{"formula": "Mg36FeIr17", "sg": "P4/mmm", "case": "no spin", "xc": "r2SCAN", "atomic volume [Å³ per atom]": 16}
{"formula": "triclinic Bi2La4O9", "sg": "P1", "case": "Zn-for-Bi substitution", "xc": "r²SCAN, against HSE06's band edges", "donor depth below E_c [eV]": 2.89, "acceptor transition level relative to the valence band maximum [eV]": 0.76, "trap depth of the deepest defect level, relative to the nearest band edge [eV]": 0.76}
{"formula": "tetragonal Hf3Ir", "sg": "I-42m", "case": "F interstitial", "xc": "r2SCAN", "binding energy for single-F insertion [eV]": 3.51, "excess volume of the cell with one added F atom over the pristine cell [Å^3]": 9.6, "change in total magnetic moment of the cell on adding one F atom [μB]": -1.59}
{"formula": "Y6In2O", "sg": "Fm-3m", "xc": "PBEsol", "shear modulus [GPa]": 39, "Young's modulus of elasticity [GPa]": 99}
{"formula": "Pd4AlGe3", "sg": "Cm", "case": "(100) surface", "xc": "r2SCAN", "specific surface energy [J m⁻²]": 0.9}
{"formula": "monoclinic Al38ArCo12", "sg": "Cm", "case": "spin polarization neglected", "xc": "r2SCAN", "ΔE_f [eV atom⁻¹]": -0.3}
{"formula": "Ag12Al12TeSe12S11", "sg": "P1", "xc": "r²SCANh", "total magnetic moment per atom [Bohr magnetons per atom]": 0.0}
{"formula": "tetragonal Cu7In8PbTe16", "sg": "I-4", "xc": "HSEsol", "total magnetic moment per atom [Bohr magnetons per atom]": 0.0}
{"formula": "AgZn2GaS4", "sg": "I-42m", "xc": "r2SCAN", "minimum site-exchange energy of two unlike atoms [eV]": 0.37}
{"formula": "cubic InNY3", "sg": "Pm-3m", "case": "F interstitial", "xc": "r2SCAN", "binding energy for single-F insertion [eV]": 4.04, "excess volume of the cell with one added F atom over the pristine cell [Å^3]": 7.8, "change in total magnetic moment of the cell on adding one F atom [μB]": 0.00}
{"formula": "orthorhombic La2O5Sr2", "sg": "Cmcm", "xc": "the study of doping limits (r²SCAN, against HSE06's band edges)", "p-type Fermi-level pinning energy above the valence-band maximum [eV]": 1.56, "n-type Fermi-level pinning position below the conduction band edge [eV]": 0.17, "doping limit (lesser of n-type and p-type) [eV]": 0.17}
{"formula": "rhombohedral Li16Mn7O48Te8Ti", "sg": "R3", "xc": "r²SCAN+U", "density [g/cm³]": 5.12, "E_compound − E_competing phases [meV per atom]": 67}
{"formula": "La3B2N4", "sg": "Immm", "case": "(110) surface", "xc": "RPBE", "adsorption energy of atomic oxygen at the GGA-RPBE level [eV]": -2.567}
{"formula": "trigonal As2Hg", "sg": "P-3m1", "xc": "HSE06", "calculated band-gap energy [eV]": 0.4}
{"formula": "triclinic Cu4Mo5O17", "sg": "P-1", "xc": "HSEsol", "calculated band-gap energy [eV]": 1.9}
{"formula": "triclinic Al15NiO32Sn8", "sg": "P1", "xc": "r2SCAN", "shear modulus [GPa]": 33, "Young's modulus of elasticity [GPa]": 85}
{"formula": "hexagonal AgNa2P", "sg": "P6_3/mmc", "xc": "r2SCAN", "density [g/cm³]": 3.80, "E_compound − E_competing phases [meV per atom]": 69, "energy of cohesion [eV atom⁻¹]": 2.47}
{"formula": "triclinic AuGe15Se8Te8", "sg": "P1", "xc": "r2SCAN", "density [g/cm³]": 5.81, "E_compound − E_competing phases [meV per atom]": 78, "energy of cohesion [eV atom⁻¹]": 3.20, "N(E_F) [per eV per atom]": 0.20}
{"formula": "Cu16Cd7ZnSi8S32", "sg": "Cm", "xc": "HSE06", "atomic volume [Å³ per atom]": 19}
{"formula": "monoclinic Li2Mn3O10Si3", "sg": "C2/c", "xc": "r²SCAN+U", "atomic volume [Å³ per atom]": 11}
{"formula": "β-indium monoselenide", "xc": "r2SCAN", "total magnetic moment per atom [Bohr magnetons per atom]": 0.0}
{"formula": "orthorhombic CrISe", "sg": "Pmmn", "xc": "r²SCAN+rVV10", "atomic volume [Å³ per atom]": 27}
{"formula": "tetragonal BaNb2O7Rb2", "sg": "I4/mmm", "xc": "r²SCAN+rVV10", "density [g/cm³]": 5.50, "E_compound − E_competing phases [meV per atom]": -44, "energy of cohesion [eV atom⁻¹]": 6.01}
{"formula": "CaIrCu", "sg": "Imma", "xc": "r2SCAN", "largest atom-resolved magnetic moment [μB]": 0.31, "μ_0M_s [T]": 0.07, "absolute DOS spin polarization at E_F [%]": 13, "energy of the lowest non-ferromagnetic order relative to the ferromagnetic state [meV per magnetic atom]": 6}
{"formula": "delafossite silver indium oxide", "xc": "DD-RSH-CAM with spin-orbit coupling", "calculated band-gap energy [eV]": 2.4, "lab value": "band gap = 1.92 eV (α, delafossite)"}
{"formula": "(110)-oriented tetragonal Pd8Se surface", "sg": "I4/mmm", "xc": "r2SCAN", "specific surface energy [J m⁻²]": 1.2}
{"formula": "tetragonal GeSe4Zn2", "sg": "I-42m", "xc": "HSE06", "calculated band-gap energy [eV]": 2.5}
{"formula": "(110)-oriented orthorhombic CaKNb2O6 surface", "sg": "Cmmm", "xc": "r²SCAN+rVV10", "specific surface energy [J m⁻²]": 1.3}
{"formula": "CdZn4Te4S", "sg": "I-4", "xc": "r²SCAN+rVV10", "bulk modulus B_0 [GPa]": 54}
{"formula": "orthorhombic Cd2Se3Zn", "sg": "Imm2", "xc": "DD-r²SCANH with spin-orbit coupling", "DD-r2SCANH minimum direct gap minus fundamental gap [eV]": 0.00}
{"formula": "rocksalt lead polonide", "xc": "r2SCAN", "separation ΔE between the top valence band and the next lower band at the hole band edge [eV]": 0.72}
{"formula": "triclinic NiO48P16Sn4Zn3", "sg": "P1", "xc": "r2SCAN", "ΔE_f [eV atom⁻¹]": -2.1}